Simulation summary

At the r²SCAN ΔSCF on r²SCAN+rVV10 geometries level, an I atom (bonded to Si of the surface) of reacted HI (split into I (on Si) and H (on Si)) on bare Si(100), with buckled dimers (p(2×2)) (coverage 0.85 per nm²) (remark: its lab check passed, but had no case like this; other products may be lower) shows a core-level I 3d5/2 binding energy (from the vacuum level of the adsorbate-free surface, calibrated to one measured line) of 624.56 eV.
According to r²SCAN ΔSCF on r²SCAN+rVV10 geometries, an I atom (bonded to Hf, and to Hf of the surface; one of 3 alike) of intact adsorbed HfI4 on OH-terminated m-HfO2(-111) (terminal OH: 2.3 nm⁻², bridging OH: 2.3 nm⁻²) (adsorption density 0.76 nm⁻²) (remark: its lab check passed, but had no case like this; at best metastable, as a reacted form is lower; a bond of the surface opens) has a core-level I 3d5/2 binding energy (from the vacuum level of the adsorbate-free surface, calibrated to one measured line) of 624.72 eV.